{"formula": "rhombohedral Na4CdAs2", "sg": "R-3m", "case": "(11-20) face, film 10.2 angstroms in thickness", "xc": "PET-MAD-S 1.6 (machine-learned potential)", "surface energy per unit area [J m-2]": 0.39}
{"formula": "tetragonal LaAuO", "sg": "P4/nmm", "case": "(101) face, film 14.1 angstroms in thickness", "xc": "HSE", "surface energy per unit area [J m-2]": 0.61}
{"formula": "hexagonal Ti4SnC2Se", "sg": "P-6m2", "case": "(11-20) face, film 8.0 angstroms in thickness", "xc": "DFT-LDA", "remark": "doubtful: it includes the strain energy of another functional's geometry", "surface energy per unit area [J m-2]": 2.33}
{"formula": "triclinic Ta2Mo9", "sg": "P-1", "case": "(001) face, film 13.6 angstroms in thickness", "xc": "r²SCAN", "surface energy per unit area [J m-2]": 3.60}
{"formula": "HgZn4Te5", "sg": "R3m", "case": "(11-20) surface, 4.4 Å film", "xc": "PET-OMAD-S (machine-learned potential)", "surface energy per unit area [J m-2]": 0.23}
{"formula": "rhombohedral Al4NP3", "sg": "R3m", "case": "(11-20) face, film 7.4 angstroms in thickness", "xc": "r²SCAN", "surface energy per unit area [J m-2]": 0.64}
{"formula": "orthorhombic Hg3SSe2", "sg": "Cmc2_1", "case": "(100) face, film 6.4 angstroms in thickness", "xc": "HSE", "remark": "doubtful: it includes the strain energy of another functional's geometry", "surface energy per unit area [J m-2]": 0.14}
{"formula": "tetragonal Ba4CaAg", "sg": "P4/mmm", "case": "(110) face, film 8.7 angstroms in thickness", "xc": "WC", "remark": "doubtful: it includes the strain energy of another functional's geometry", "surface energy per unit area [J m-2]": 0.56}